Relaxed structures from a DFT study of Cd on Ga's site at the Ga core of the 90° Shockley partial in GaAs (F-43m)

They can include metastable forms and reference structures, such as a clean host or a free molecule. Learned potentials proposed many of the starting structures, and made any amorphous part.

The defect in the dipole's cell (As288CdGa287, charge +2, net moment 1 μB), relaxed in r2SCAN:
576
Lattice="19.6274 -19.6999 0.0151 21.968 19.6999 -0.0305 0 0 16.0337" pbc="T T T"
As 20.443 -16.826 0.015
Ga 22.731 -15.992 0.015
As 15.682 -13.538 0.015
As 22.626 -13.537 0.013
Ga 18.001 -12.715 0.015
Ga 24.905 -12.676 0.007
As 10.979 -10.266 0.024
As 17.969 -10.254 0.011
As 24.878 -10.233 0.004
Ga 13.311 -9.431 0.006
Ga 20.287 -9.437 0.008
As 20.322 -6.978 0.006
As 27.198 -6.975 0
Ga 15.696 -6.164 0.004
Ga 22.639 -6.152 0.003
Ga 29.504 -6.192 0.019
Ga 8.602 -6.134 0.019
As 8.521 -3.672 0.015
As 15.822 -3.7 0.004
As 22.76 -3.692 -0.002
As 29.563 -3.737 0.012
Ga 3.822 -2.872 0.016
Ga 18.184 -2.879 0
Ga 25.08 -2.858 -0.007
As 18.507 -0.429 0.009
Ga 1.122 0.418 0.023
Ga 8.083 0.406 0.011
Ga 20.844 0.425 -0.007
Ga 14.365 0.662 0.013
As 35.449 2.822 0.006
As 21.131 2.872 -0.006
Ga 16.621 3.748 -0.012
Ga 23.469 3.712 -0.007
Ga 37.76 3.705 -0.008
As 30.6 6.099 0.032
As 16.688 6.183 0
As 23.577 6.164 -0.003
Ga 32.939 6.945 0.001
Ga 18.996 6.985 -0.006
Ga 25.91 6.974 0.002
As 12.135 9.427 -0.012
As 19.017 9.432 0.001
As 25.946 9.435 -0.001
Ga 14.432 10.218 0.025
Ga 21.318 10.261 -0.007
Ga 28.274 10.252 0.012
As 21.283 12.716 -0.009
As 28.252 12.719 -0.004
Ga 16.692 13.468 -0.009
Ga 23.587 13.539 -0.011
As 23.484 15.996 -0.019
Ga 18.855 16.798 -0.018
As 3.474 -0.419 0.075
Ga 30.587 3.615 0.085
As 14.406 12.653 0.068
Ga 31.875 -3.012 0.215
As 32.435 -0.625 0.725
As 34.728 -0.618 1.742
Cd 11.106 0.632 1.7
As 12.186 -3.587 1.881
As 28.79 -0.473 1.946
Ga 24.324 0.43 1.929
As 16.99 -16.82 2.014
Ga 19.293 -15.986 2.018
As 19.173 -13.536 2.015
As 26.052 -13.509 1.996
Ga 14.471 -12.756 2.019
Ga 21.475 -12.713 2.012
As 14.466 -10.274 2.014
As 21.439 -10.26 2.009
As 28.301 -10.235 1.994
Ga 30.613 -9.495 2.002
Ga 9.813 -9.416 2.033
Ga 16.799 -9.445 2.017
Ga 23.739 -9.431 2.009
As 30.606 -7.071 2.008
As 16.838 -6.975 2.02
As 23.768 -6.979 2.005
As 9.82 -6.925 2.021
Ga 19.175 -6.161 2.01
Ga 26.07 -6.165 2.001
Ga 12.162 -6.078 1.963
As 5.04 -3.673 2.029
As 19.3 -3.698 2.013
As 26.164 -3.711 1.996
Ga 35.109 -3.036 2.009
Ga 14.61 -2.876 1.969
Ga 21.64 -2.862 1.998
Ga 28.469 -2.929 2.012
As 21.965 -0.413 1.98
Ga 4.681 0.432 2.047
Ga 17.405 0.424 2.008
Ga 39.285 0.429 1.973
As 4.256 2.873 2.004
As 17.677 2.871 1.999
As 24.63 2.874 1.984
As 10.906 3.155 1.952
Ga 34.157 3.566 2.01
Ga 6.509 3.749 1.956
Ga 20.004 3.7 1.995
Ga 27.007 3.668 1.996
Ga 13.187 3.845 2.027
As 27.083 6.135 2
As 34.101 6.065 1.997
As 20.114 6.153 2.001
As 13.274 6.258 2
Ga 29.434 6.933 2.042
Ga 8.694 7.04 1.954
Ga 15.576 7.003 2.013
Ga 22.429 6.987 2
As 15.584 9.433 2.025
As 22.468 9.444 2.001
As 29.458 9.419 2.016
Ga 17.875 10.247 2.008
Ga 24.786 10.267 2.001
As 17.836 12.692 2.007
As 24.765 12.73 1.996
Ga 20.122 13.525 1.997
Ga 27.085 13.56 2.002
As 20.014 15.978 1.985
Ga 22.295 16.814 1.982
As 21.978 19.271 1.987
Ga 32.892 -6.296 2.116
Ga 7.366 -2.817 2.059
As 15.016 -0.418 2.057
As 7.11 -0.346 2.147
As 31.709 2.769 2.138
As 32.856 -3.868 2.24
Ga 31.035 0.396 2.453
As 11.655 -0.465 3.942
As 38.086 -0.431 3.914
Ga 27.644 0.407 3.9
Ga 35.699 0.413 3.879
As 20.451 -16.826 4.019
Ga 22.737 -15.989 4.02
As 15.678 -13.55 4.017
As 22.621 -13.542 4.017
Ga 17.999 -12.724 4.016
Ga 24.908 -12.718 4.012
As 10.979 -10.278 4.03
As 17.971 -10.265 4.014
As 24.865 -10.273 4.01
Ga 27.153 -9.461 4.003
Ga 13.302 -9.409 4.01
Ga 20.288 -9.444 4.012
As 20.326 -6.986 4.008
As 27.155 -7.031 4.006
As 13.318 -6.918 3.995
Ga 29.466 -6.327 4.011
Ga 22.639 -6.155 4.005
Ga 8.661 -6.06 4.036
Ga 15.67 -6.123 4.017
As 29.46 -3.914 4
As 36.243 -3.765 4.032
As 22.757 -3.699 3.998
As 8.673 -3.554 4.043
As 15.756 -3.647 4.017
Ga 3.8 -2.884 4.02
Ga 11.131 -2.868 3.989
Ga 18.142 -2.861 4.005
Ga 25.072 -2.871 3.995
As 3.487 -0.425 4.006
As 18.459 -0.41 4.039
As 25.343 -0.42 3.967
Ga 1.152 0.423 3.992
Ga 20.835 0.424 3.994
As 28.146 2.828 4.023
As 14.264 2.894 3.99
As 21.134 2.871 3.994
As 35.42 2.853 3.997
As 7.595 3.019 4.013
Ga 16.578 3.698 4.012
Ga 23.476 3.703 3.989
Ga 37.758 3.693 3.979
Ga 9.84 3.919 3.983
As 16.673 6.148 4.014
As 23.586 6.162 3.998
As 9.824 6.321 3.985
Ga 32.94 6.93 4.011
Ga 12.135 7.041 4.007
Ga 18.979 6.967 4.007
Ga 25.92 6.98 4.001
As 19.011 9.417 4.007
As 25.962 9.448 4.002
As 12.131 9.463 4.011
Ga 14.441 10.208 4.039
Ga 21.31 10.252 4.006
Ga 28.294 10.279 4.013
As 21.277 12.708 4.001
As 28.295 12.762 4.004
Ga 16.693 13.486 4.019
Ga 23.579 13.531 3.998
As 23.469 15.986 3.989
Ga 18.858 16.818 3.981
Ga 13.958 0.454 4.105
Ga 30.57 3.606 4.133
As 30.594 6.09 4.074
As 14.425 12.633 4.079
Ga 31.669 -3.04 4.243
Ga 8.026 0.628 4.253
As 31.154 -0.637 4.771
Ga 10.385 0.638 5.633
As 28.849 -0.62 5.759
As 34.784 -0.481 5.927
Ga 39.262 0.418 5.926
As 16.966 -16.829 6.016
Ga 19.276 -15.999 6.02
As 19.162 -13.545 6.022
As 26.042 -13.495 6.034
Ga 14.51 -12.715 6.022
Ga 21.466 -12.723 6.022
As 21.43 -10.268 6.018
As 14.485 -10.248 6.01
As 28.297 -10.217 6.019
Ga 30.608 -9.468 6.033
Ga 9.814 -9.422 6.037
Ga 16.813 -9.433 6.014
Ga 23.73 -9.441 6.011
As 16.851 -6.969 6.004
As 23.754 -6.992 6.011
As 30.604 -7.042 6.039
As 9.824 -6.933 6.04
Ga 19.184 -6.156 6.007
Ga 26.055 -6.193 6.011
Ga 12.174 -6.11 6.036
As 5.003 -3.707 6.023
As 19.307 -3.698 5.995
As 26.124 -3.749 6.008
As 12.229 -3.629 6.047
Ga 28.425 -3.023 5.985
Ga 7.317 -2.86 6.029
Ga 21.644 -2.863 5.999
Ga 35.084 -2.943 6.019
As 21.96 -0.415 5.991
Ga 4.507 0.434 6.034
Ga 24.289 0.441 5.982
As 4.234 2.885 6.019
As 17.691 2.866 6.011
As 24.609 2.883 6.001
As 10.919 2.997 5.952
Ga 20.012 3.694 6.001
Ga 26.97 3.695 5.998
Ga 34.238 3.683 6.04
Ga 6.491 3.765 6.048
Ga 13.23 3.756 6.01
As 34.156 6.143 6.014
As 13.25 6.193 6.001
As 20.12 6.15 6.008
As 27.071 6.154 6.012
Ga 15.555 6.976 6.023
Ga 22.434 6.979 6.003
Ga 8.687 7.058 6.003
As 15.575 9.413 6.04
As 22.468 9.436 6.007
As 29.452 9.435 6.026
Ga 17.872 10.228 6.012
Ga 24.784 10.253 6.007
As 17.843 12.672 6.01
As 24.753 12.713 6.002
Ga 20.122 13.531 6.003
Ga 27.069 13.533 6.004
As 20.014 15.988 5.99
Ga 22.297 16.823 5.991
As 21.994 19.283 5.959
Ga 32.9 -6.283 6.093
Ga 14.628 -2.802 6.054
As 6.822 -0.421 6.106
Ga 17.319 0.424 6.062
Ga 29.417 6.96 6.05
As 32.87 -3.851 6.173
As 14.926 -0.343 6.186
As 31.909 2.821 6.152
Ga 32.555 0.441 6.46
As 10.131 -0.428 7.816
Ga 10.818 -2.83 7.944
As 25.497 -0.415 7.925
Ga 27.894 0.42 7.891
Ga 35.94 0.388 7.882
As 20.432 -16.828 8.028
Ga 22.715 -15.991 8.036
As 15.683 -13.541 8.029
As 22.618 -13.536 8.028
Ga 18.002 -12.717 8.029
Ga 24.895 -12.67 8.024
As 10.981 -10.27 8.044
As 17.97 -10.257 8.022
As 24.874 -10.228 8.02
Ga 13.317 -9.447 8.024
Ga 20.287 -9.437 8.021
Ga 27.169 -9.406 8.019
As 13.362 -6.977 8.009
As 20.323 -6.977 8.016
As 27.195 -6.966 8.021
Ga 15.704 -6.156 8.014
Ga 22.639 -6.151 8.015
Ga 29.503 -6.19 8.036
Ga 8.593 -6.148 8.044
As 36.234 -3.792 8.006
As 15.831 -3.695 8.002
As 22.759 -3.69 8.007
As 29.562 -3.734 8.029
Ga 3.815 -2.874 8.038
Ga 18.19 -2.874 8.008
Ga 25.078 -2.855 8.004
As 18.538 -0.429 7.995
As 38.241 -0.437 7.966
Ga 1.126 0.417 8.026
Ga 20.857 0.426 7.987
As 35.45 2.821 8.021
As 7.622 2.897 8.029
As 21.139 2.872 8.006
As 28.18 2.857 7.98
As 14.364 3.008 8.017
Ga 23.472 3.711 8.006
Ga 37.763 3.703 8.006
Ga 9.856 3.812 7.984
Ga 16.646 3.766 8.014
As 30.599 6.097 8.049
As 9.83 6.238 7.985
As 16.711 6.196 8.022
As 23.579 6.164 8.013
Ga 32.938 6.942 8.02
Ga 12.13 7.005 8.005
Ga 19.007 7 8.014
Ga 25.91 6.972 8.018
As 12.13 9.43 8.008
As 19.025 9.443 8.019
As 25.945 9.432 8.017
Ga 14.43 10.217 8.045
Ga 28.271 10.246 8.031
Ga 21.323 10.268 8.011
As 21.284 12.722 8.008
As 28.244 12.712 8.018
Ga 16.692 13.469 8.008
Ga 23.587 13.541 8.008
As 23.479 15.998 7.998
Ga 18.857 16.799 7.998
As 8.503 -3.687 8.052
As 3.483 -0.417 8.076
Ga 7.86 0.427 8.142
Ga 30.585 3.614 8.102
As 14.406 12.653 8.086
Ga 31.875 -3.011 8.233
Ga 13.876 0.628 8.257
As 32.435 -0.624 8.743
Ga 11.655 0.629 9.355
As 34.731 -0.617 9.758
As 12.25 -3.593 9.884
Ga 24.334 0.432 9.94
As 10.97 2.946 9.944
As 16.987 -16.821 10.031
Ga 19.289 -15.988 10.037
As 19.17 -13.536 10.032
As 26.035 -13.491 10.013
Ga 14.474 -12.763 10.037
Ga 21.471 -12.713 10.031
As 14.472 -10.284 10.032
As 21.435 -10.258 10.025
As 28.297 -10.232 10.012
Ga 16.803 -9.45 10.03
Ga 30.608 -9.491 10.021
Ga 23.734 -9.427 10.026
As 30.604 -7.068 10.026
As 16.847 -6.982 10.027
As 23.764 -6.974 10.021
As 9.831 -6.916 10.04
Ga 19.18 -6.163 10.023
Ga 26.064 -6.155 10.019
Ga 12.18 -6.081 9.97
As 19.31 -3.701 10.02
As 26.158 -3.702 10.013
Ga 35.11 -3.035 10.026
Ga 21.647 -2.86 10.011
Ga 28.466 -2.926 10.028
Ga 14.685 -2.822 9.983
As 28.784 -0.471 9.962
As 15.222 -0.407 10.023
As 21.983 -0.412 9.981
Ga 17.509 0.419 10.017
Ga 39.292 0.429 9.988
As 4.226 2.873 10.024
As 17.721 2.873 10.013
As 24.633 2.877 10.001
Ga 34.158 3.564 10.027
Ga 20.026 3.706 10.014
Ga 27.008 3.671 10.013
Ga 6.467 3.772 9.996
Ga 13.207 3.844 9.981
As 27.086 6.138 10.017
As 34.102 6.063 10.014
As 20.128 6.158 10.017
As 13.27 6.256 10.021
Ga 8.685 7.043 9.976
Ga 15.576 6.999 10.024
Ga 22.437 6.991 10.018
As 15.583 9.43 10.043
As 22.472 9.446 10.018
As 29.462 9.422 10.034
Ga 17.874 10.248 10.024
Ga 24.787 10.267 10.02
As 17.836 12.693 10.024
As 24.761 12.728 10.016
Ga 20.122 13.527 10.014
Ga 27.078 13.557 10.024
As 20.013 15.979 10.002
Ga 22.293 16.816 10.001
As 21.99 19.275 10.002
Ga 9.817 -9.41 10.051
Ga 32.891 -6.295 10.133
As 5.023 -3.681 10.051
Ga 7.338 -2.811 10.093
Ga 4.619 0.426 10.097
Ga 29.435 6.935 10.059
As 6.984 -0.359 10.246
As 31.707 2.769 10.155
As 32.856 -3.867 10.257
Ga 31.031 0.397 10.469
As 11.8 -0.378 11.639
Ga 11.194 -2.771 11.934
As 38.09 -0.431 11.931
Ga 27.641 0.408 11.919
Ga 35.703 0.412 11.896
As 20.441 -16.826 12.042
Ga 22.726 -15.99 12.048
As 15.679 -13.552 12.038
As 22.615 -13.541 12.037
Ga 18 -12.724 12.035
Ga 24.899 -12.71 12.033
As 10.982 -10.277 12.047
As 17.971 -10.265 12.033
As 24.859 -10.266 12.028
Ga 27.147 -9.451 12.015
Ga 13.307 -9.415 12.024
Ga 20.288 -9.443 12.031
As 20.325 -6.984 12.027
As 27.151 -7.023 12.021
As 13.331 -6.928 12.001
Ga 29.464 -6.324 12.029
Ga 22.637 -6.152 12.025
Ga 15.686 -6.14 12.026
Ga 8.676 -6.019 12.047
As 29.457 -3.911 12.017
As 36.242 -3.766 12.049
As 15.793 -3.672 12.019
As 22.755 -3.695 12.018
Ga 3.789 -2.881 12.045
Ga 18.174 -2.868 12.023
Ga 25.069 -2.866 12.016
As 18.566 -0.424 12.036
As 25.338 -0.415 11.989
Ga 1.138 0.421 12.029
Ga 14.079 0.428 11.984
Ga 20.904 0.425 12.017
As 28.145 2.829 12.041
As 14.295 2.887 11.959
As 21.153 2.876 12.016
As 35.421 2.853 12.014
As 7.563 3.008 12.009
Ga 16.59 3.702 12.004
Ga 23.488 3.709 12.01
Ga 37.759 3.692 11.999
Ga 9.832 3.842 11.95
As 16.683 6.15 12.024
As 23.594 6.168 12.016
As 9.835 6.265 11.964
Ga 32.941 6.93 12.028
Ga 12.127 7.04 12.015
Ga 18.985 6.971 12.018
Ga 25.927 6.987 12.019
As 19.013 9.419 12.023
As 12.126 9.461 12.027
As 25.97 9.456 12.019
Ga 21.311 10.254 12.022
Ga 28.302 10.292 12.029
As 21.275 12.708 12.018
As 28.309 12.778 12.02
Ga 16.692 13.485 12.036
Ga 23.576 13.53 12.017
As 23.462 15.985 12.008
Ga 18.858 16.818 11.999
As 8.708 -3.505 12.051
As 3.46 -0.424 12.064
As 30.595 6.091 12.092
Ga 14.438 10.205 12.054
As 14.424 12.631 12.096
Ga 30.569 3.607 12.151
Ga 31.668 -3.039 12.26
Ga 8.059 0.619 12.279
As 31.152 -0.636 12.788
Ga 10.321 0.648 13.235
As 28.848 -0.619 13.778
As 34.784 -0.481 13.943
As 10.909 2.953 13.928
Ga 13.183 3.746 13.923
As 16.965 -16.829 14.039
Ga 19.275 -15.998 14.044
As 19.162 -13.543 14.044
As 26.043 -13.493 14.047
Ga 14.51 -12.712 14.041
Ga 21.467 -12.722 14.043
As 21.429 -10.267 14.038
As 14.484 -10.244 14.03
As 28.299 -10.224 14.016
Ga 30.607 -9.468 14.048
Ga 9.817 -9.412 14.049
Ga 16.815 -9.434 14.035
Ga 23.729 -9.44 14.032
As 16.851 -6.972 14.027
As 23.752 -6.991 14.031
As 9.83 -6.919 14.047
Ga 19.184 -6.159 14.031
Ga 26.054 -6.192 14.03
Ga 12.18 -6.094 14.021
As 5.013 -3.702 14.035
As 19.312 -3.7 14.026
As 26.123 -3.748 14.027
As 12.239 -3.609 14.013
Ga 28.424 -3.022 14.003
Ga 21.649 -2.863 14.026
Ga 35.083 -2.943 14.036
Ga 7.32 -2.823 14.034
As 15.064 -0.425 14.036
As 21.973 -0.414 14.036
Ga 17.442 0.425 14.029
Ga 24.298 0.443 14.017
Ga 39.256 0.417 13.95
As 4.242 2.881 14.037
As 17.691 2.874 14.018
As 24.614 2.886 14.025
Ga 20.018 3.7 14.018
Ga 26.974 3.698 14.018
Ga 6.498 3.769 14.039
As 34.156 6.144 14.031
As 13.249 6.184 14.003
As 20.122 6.153 14.022
As 27.074 6.158 14.031
Ga 8.691 7.049 13.973
Ga 15.551 6.972 14.024
Ga 22.437 6.981 14.02
As 22.47 9.437 14.023
As 29.455 9.441 14.041
Ga 17.87 10.225 14.027
Ga 24.786 10.256 14.023
As 17.841 12.669 14.027
As 24.757 12.716 14.018
Ga 20.12 13.529 14.02
Ga 27.073 13.541 14.017
As 20.011 15.986 14.009
Ga 22.293 16.822 14.011
As 21.983 19.282 13.991
As 30.603 -7.042 14.055
Ga 32.9 -6.283 14.109
Ga 14.648 -2.881 14.052
As 6.818 -0.402 14.129
Ga 4.52 0.425 14.089
Ga 34.238 3.683 14.057
Ga 29.419 6.964 14.068
As 15.573 9.409 14.054
As 32.869 -3.851 14.189
As 31.909 2.821 14.169
Ga 32.555 0.441 14.475
As 10.446 -0.401 15.512
Ga 10.832 -2.8 15.907
Ga 27.898 0.42 15.913
Ga 35.936 0.388 15.901
Ga 9.843 3.856 15.936
Ga 27.176 -9.419 16.026
As 13.346 -6.954 16.021
As 36.232 -3.793 16.023
As 25.501 -0.417 15.954
As 38.234 -0.439 15.987
As 7.648 2.876 16.011
As 28.183 2.857 15.999
As 14.266 3.043 16.01
As 9.827 6.271 15.97
Ga 12.134 7.002 16.008
